amorphous Al₂O₃ bearing 7.2 OH groups per square nanometer, F atom (bonded to Ta, and to Al of the surface) of intact adsorbed TaF5, surface coverage 0.90 nm⁻² by PBEsol ΔSCF on r2SCAN+rVV10 geometries (remark: not checked against measurements; one small patch, and a learned potential made the glass; the surface is metastable, as it has a lower form; a bond of the surface opens) => core-level F 1s binding-energy shift (relative to F bonded to Ta in gaseous TaF5, a mean over 5 such atoms) -2.91 eV
gas-phase protolysis transition state [Co(CH₂CHCH₂)(CO)₃···(CH₃)₃CNH₂]‡ leading to Co((CH₃)₃CNH)(CO)₃ + CH₃CHCH₂, triplet pathway by ωB97X-D3(BJ) => magnitude of the imaginary frequency 1552 cm-1, total Hirshfeld charge on the first reactant's atoms -0.01 e, net spin population on the first reactant's atoms 1.90
tetragonal HfO₂:La,P (P42/nmc, 3.12% La and 3.12% P relative to all cations), 0 GPa, Hf₃₀LaPO₆₄ quasirandom supercell, single configuration by r2SCAN+rVV10 (remark: the tetragonal cell is distorted, and is tetragonal only on average) => volume per cation site 33.40 Å³
aqueous reaction NH2OH + H15FOSi10 (SMILES O[Si]1(F)[SiH]2[SiH2][SiH]3[SiH2][SiH]([SiH2]2)[SiH2][SiH]1[SiH2]3) → H18FNO2Si10 (SMILES NO[Si](O)(F)[SiH]1[SiH2][SiH]2[SiH2][SiH2][SiH2][SiH]([SiH2]2)[SiH2]1), in pure water, 1 M undissociated molecules, continuum solvation only by r2SCAN-D4/SMD//B3LYP-D4 (remark: checked against only a few measurements) => Gibbs energy of reaction at 25 °C -63.3 kJ/mol
amorphous indium-gallium oxide (2:1 In:Ga), In atom (bonded to 6 O; 2.73 Å from the defect) at interstitial H (charge +1; as a hydroxyl; nearest metals In at 2.6 Å, Ga at 2.6 Å, In at 2.7 Å, In at 2.8 Å and In at 3.5 Å) by LAK on r2SCAN geometries (remark: such values missed their lab check, which had only other elements; a learned potential made the glass) => quadrupole coupling C_Q of ¹¹⁵In 282 MHz
a parallel bilayer of MoSi2N4 in AbBcBbA BcCaCcB stacking, at +2% biaxial strain, sites lettered from the bottom, anions in capitals by r2SCAN+rVV10 (remark: not checked against measurements) => valence band maximum relative to the vacuum above (at Γ) -5.123 eV, share of the valence band maximum on layer 1 from the bottom 95 %, share of the valence band maximum on layer 2 from the bottom 5 %, conduction band minimum relative to the vacuum above (at K) -3.830 eV, share of the conduction band minimum on layer 1 from the bottom 0.00 %, share of the conduction band minimum on layer 2 from the bottom 100 %
InAl₇N₈ in Cm, silicon in an interstitial position, alloy with ordered site occupancies by r2SCAN with HSE06 band edges (remark: a lower state may be missing; not converged with the cell's size; the host's gap may be too narrow) => transition level below conduction band (0/-1) 0.86 eV
2H-aluminum nitride, germanium on the aluminum site adjacent to magnesium on the aluminum site, charge -1, spin 1/2, about C1 symmetry, nucleus: N with 3 Al at 1.86 to 1.88 Å and 1 Ge at 1.99 Å, 1.99 Å from the atom with the most spin by DFT-HSE06 (remark: this charge is never the stable one) => isotropic ¹⁴N hyperfine coupling a 74.5 MHz, axial ¹⁴N hyperfine coupling b (A∥ = a + 2b) 6.55 MHz, quadrupole coupling eQVzz/h of ¹⁴N 1.25 MHz, field-gradient asymmetry η 0.38, net spin on the atom (in its Voronoi cell) 0.148 electrons, net s spin on the atom (in its PAW sphere) 0.024 electrons
(V_O + H) near the interface of amorphous SiO₂ with overlying orthorhombic Hf₀.₅Zr₀.₅O₂(100), orthorhombic Hf₀.₅Zr₀.₅O₂ side, distance to interface 1 = 1.8 Å by DFT-r2SCAN (remark: one site in one model; a metastable level in HSE06; the passivant doesn't stay bonded at the defect; a nearby site is lower; a lower state of another sort isn't counted; includes a wider rearrangement of the stack; its depth differs with its charge; the same calculation in HSE06 missed its lab check) => transition level above valence band of orthorhombic Hf0.5Zr0.5O2 (+3/+2) 3.63 eV
the aqueous cleavage of the Si-N bond of SiF3-NHSi(CH3)3 (a cluster model of SiCN) by H3PO4, 3 further explicit waters, etchant at 1 mol/L, associative path by r2SCAN-D4/SMD//B3LYP-D4 (remark: this method missed its lab check; rough, as its top isn't a saddle; ωB97M-V's Si-N barriers are far below those from measured etch rates) => Gibbs energy barrier at 25 °C (largest rise from the reactants or any minimum reached first) 62.1 kJ/mol, log10 of the Eyring rate per bond in s⁻¹ (25 °C, 1 mol/L of etchant) 1.9
NaCl-type MgO with 12 Be substituted for Mg per 16 formula units, minimum-energy configuration among those sampled, fully optimized, C2/m symmetry, a ≤ b ≤ c in pseudocubic notation by DFT (LDA) (remark: not checked against measurements; the rock-salt cell is probably only metastable; the structure is a saddle, not a minimum) => lattice constant a 3.697 Å, lattice constant b 3.697 Å, lattice constant c 4.054 Å, volume per formula unit 13.85 Å³, largest deviation of a cell angle from 90° 0.5 degrees
sinoite (disilicon dinitride oxide), aluminum on the silicon site adjacent to phosphorus on the silicon site, charge -1, spin 1/2, about C1 symmetry, nucleus: N with 1 P at 1.71 Å and 2 Si at 1.73 to 1.74 Å, 1.71 Å from the atom with the most spin by DD-PBE0 on HSE06 geometries (remark: this charge is never the stable one) => isotropic ¹⁴N hyperfine coupling a 14.2 MHz, axial ¹⁴N hyperfine coupling b (A∥ = a + 2b) 1.42 MHz, quadrupole coupling eQVzz/h of ¹⁴N -3.11 MHz, net spin on the atom (in its Voronoi cell) 0.030 electrons
antiferrodistortive STO, mercury on the titanium site, charge -1, spin 1/2, about C1 symmetry, nucleus: Hg with 6 O at 2.09 to 2.26 Å, part of the defect and with the most spin by r2SCAN on HSE06 geometries (remark: this charge is never the stable one; some of the distortion may be the host's own) => net spin on the atom (in its Voronoi cell) 0.256 electrons
monoclinic (P21/c) ZrO2 with Al on 3.12% of the cation sites and H on 1.56% of the anion sites, stress-free, one quasi-random Zr31AlO63H cell by DFT-HSE06 (remark: not checked against measurements) => theoretical band gap (counting any defect levels) 5.18 eV
near-interface Ga dangling bond (three N neighbours) with an extra Cl, SiO₂ on polar-face Al₀.₂₅Ga₀.₇₅N, in Al₀.₂₅Ga₀.₇₅N, 0.5 Å from the metal-polar Al₀.₂₅Ga₀.₇₅N(0001)/SiO₂ interface (no. 1) by HISS (remark: one site in one model; the site was built around H, so may be tight; a lower structure may be missing; the passivant also bonds to other atoms; not checked against measurements) => binding energy (positive if bound) relative to a free Cl atom (charge 0 before and after) 4.58 eV, binding energy (positive if bound) relative to a free Cl atom (Fermi level at the VBM of Al0.25Ga0.75N) 0.96 eV, binding energy (positive if bound) relative to a free Cl atom (Fermi level at mid-gap of Al0.25Ga0.75N) 3.26 eV, binding energy (positive if bound) relative to a free Cl atom (Fermi level at the CBM of Al0.25Ga0.75N) 4.24 eV
3C-SiC in F-43m, Mo on Si's site, net spin 0 μB at charge +2 and 1 μB at charge +1 by DFT-HSE06 => mass-weighted displacement ΔQ between the charge states (+2/+1) 0.58 amu^½ Å, largest displacement of an atom between the charge states (+2/+1) 0.05 Å
adsorbate-free monoclinic HfO₂(1̄11), one impact of a neutral 25 eV C atom, normal incidence, impact line 0.80 Å from an O atom 1.2 Å below the top and 1.59 Å from a Hf atom 1.2 Å below the top, slab at 0 K by r2SCAN+rVV10 on r2SCAN geometries (remark: not checked against measurements; one trajectory, not a mean) => lasting energy change (of the relaxed slab holding the C and whatever left it, at rest, over the untouched slab and the free projectile) -3.33 eV
wurtzite zinc(II) oxide in P6₃mc, nickel on the zinc site, charge 0, spin 1, about Cs symmetry, nucleus: Ni with 4 O at 1.96 to 1.99 Å, part of the defect and with the most spin by PBEsol on HSE06 geometries (remark: transition-metal guests' couplings missed their lab check; much of the isotropic part may be the PAW potential's error; the orbital term is left out, and may be large) => isotropic ⁶¹Ni hyperfine coupling a 61.9 MHz
homogeneous gas reaction Si(CH₃)₄ + SiCl₂ → CH₃Si(CH₃)₂SiCl₂CH₃ (bond insertion) by ωB97X-D3(BJ) => Si-C distance (reacting bond in the first reactant) 1.88 Å, Si-C Mayer bond order (reacting bond in the first reactant) 1.12, Hirshfeld charge on the Si in the first reactant 0.39 e
non-crystalline La₂Si₂O₇, reaction Si-O + H2 → Si-H + H-O of one molecule with one Si-O bond, at a representative 1.63 Å Si–O bond, with the attacked Si coordinated by 4 O, and the leaving O by 1 Si and 2 La at 103° and 134° to that bond by PBE0-D3(BJ) on r2SCAN+rVV10 geometries (remark: barely checked against measurements; a learned potential made the glass; other bonds change too; probably about 0.2 eV too low, to judge by coupled cluster on molecules; the search is unsure in glasses with a metal; the highest of 2 saddles; includes the molecule's move from another atom, where it may react more easily) => activation barrier (from the molecule's lowest state beside the bond) 1.94 eV
unsupported (011̄1) film of hexagonal (P-3m1) La₂O₃, 6 cation layers thick, indexed with a = 3.9 Å, b = 3.9 Å, c = 6.1 Å, (2×1) slab, each surface with 3 adsorbed NH₃ per 55 Å² by r2SCAN on r2SCAN+rVV10 geometries (remark: not checked against measurements) => surface energy (mean of both faces, relative to the crystal and free NH3 at 0 K) 0.21 J/m², energy relative to the bulk hexagonal (P-3m1) phase and free NH3 at 0 K 59.2 meV per cation, energy change from the bare film (per NH3 taken up, negative if favorable) -0.619 eV
Si self-diffusion along the Σ9 (114)[1-10] symmetric tilt grain boundary in diamond-cubic Si, charge 0 by DFT-PBEsol (remark: not checked against measurements; a filled level lies in the conduction band, so the defect's own charge may not be the cell's; not relaxed in its magnetic state) => activation energy in the easiest direction minus the bulk's -1.46 eV
Mo(CH₂CHCHCH₂)₂ + H₂ → MoH₂(CH₂CHCHCH₂)₂ (gas phase, oxidative addition) by ωB97M-V//ωB97X-D3(BJ) (remark: this method missed its lab check on activation energies; a lower saddle may exist) => transition-state enthalpy at 298 K (relative to the separated reactants, triplet path, step 2 of 2) 14.2 kJ/mol
polar orthorhombic ZrO₂ (space group 29) with a cation-site Ce fraction of 12.5%, (001)-oriented film at 0% biaxial strain, single Zr₂₈Ce₄O₆₄ special quasirandom structure, lowest unconstrained polarization-switching path found for 32 formula units by r2SCAN+rVV10 (remark: not checked against measurements) => switching barrier 22.7 meV per formula unit
ZrPtGa in P6̄2m by TASK (remark: not checked against measurements; the lattice has imaginary phonons at 295 K in one or more functionals) => product ρλ of resistivity and mean free path (constant mean free path, along a) 477 ×10⁻¹⁶ Ω m², product ρλ of resistivity and mean free path (constant mean free path, along c) 9.65 ×10⁻¹⁶ Ω m², product ρλ of resistivity and mean free path (constant mean free path, averaged over directions) 27.8 ×10⁻¹⁶ Ω m²
β-gallium(III) oxide in C2/m, calcium on the gallium site adjacent to an oxygen vacancy defect, charge +2, spin 1/2, on the Ga site with 4 O at a mean 1.84 Å and the O site with 3 Ga at a mean 1.91 Å, about C1 symmetry, nucleus: Ga with 4 O at 1.83 to 1.86 Å, 3.36 Å from the atom with the most spin by DD-PBE0 on HSE06 geometries => quadrupole coupling eQVzz/h of ⁶⁹Ga 16.0 MHz, net spin on the atom (in its Voronoi cell) -0.002 electrons
molybdenum disilicide in I4/mmm, interstitial boron (Bᵢ) diffusion by r2SCAN+rVV10 on rescaled r2SCAN geometries (remark: not checked against measurements) => migration barrier for diffusion along [001] (without zero-point energy) 2.45 eV, migration barrier for diffusion along [001] (with zero-point energy from r2SCAN) 2.42 eV
HF₂⁻-induced splitting of the Si–N bond of the water-solvated silicon nitride cluster Si(OH)₃-NH₂, A-type (associative) path, +1 explicit H2O, 1 M etchant by PBE0-D3(BJ)/SMD//B3LYP-D4 (remark: this method missed its lab check; with so few waters the separated reactants lie too high, so the etchant seems too reactive) => Gibbs energy of the product complex relative to the separated reactants (25 °C) -45.9 kJ/mol
subsurface hydrogen occupying an interstitial position in Cu(100), weakest-bound H at 10.2 atoms/nm² (6/cell), most stable subsurface site at depth ≤ 2.15 Å, others still adsorbed by rev-vdW-DF2 (remark: this method missed its lab check on pure metals; a host atom moved far off its site; metastable, as a structure with another adatom moved lies lower; reference state: metastable, as a structure with another adatom moved lies lower) => energy relative to H on the surface 0.30 eV
gas-phase ion-pair formation e⁻ + CoCp(CO)(SMe2) → Co(CO)(SMe2)⁺ + Cp⁻ + e⁻ by ωB97M-V//ωB97X-D3(BJ) (remark: not checked against measurements; a ground state's spin is unsure) => thermochemical threshold energy at 0 K 6.90 eV
α-quartz silicon dioxide in P3₂21, aluminum on the silicon site adjacent to lithium in an interstitial position, charge -1, spin 1/2, about C1 symmetry, nucleus: O with 2 Si at 1.66 to 1.73 Å and 1 Li at 1.83 Å, 1.73 Å from the atom with the most spin by DFT-HSE06 (remark: this charge is never the stable one; the sign means little, as η is near 1) => quadrupole coupling eQVzz/h of ¹⁷O 3.05 MHz, field-gradient asymmetry η 0.96
Ga₃AlP₄ in P4̄3m, chromium in an interstitial position, alloy with ordered site occupancies by DFT-r2SCAN (remark: a lower state may be missing) => unpaired electrons (charge +2) 4, unpaired electrons (charge +1) 5, unpaired electrons (charge 0) 4, local moment on the Cr atom (charge +2, in its PAW sphere) 3.09 μB, local moment on the Cr atom (charge +1, in its PAW sphere) 3.43 μB, local moment on the Cr atom (charge 0, in its PAW sphere) 3.25 μB